{"formula": "cubic Cu3TaSe4(110) with a tetragonal CuGaS2(101) overlayer", "xc": "r2SCAN+rVV10 with HSE06 band edges", "band offset VBM(CuGaS2) − VBM(Cu3TaSe4) [eV]": 0.255, "band offset CBM(CuGaS2) − CBM(Cu3TaSe4) [eV]": 0.0443}